[r2SCAN] orthorhombic ScInS3 (Cmc21): V/N = 24.1 Å³ per atom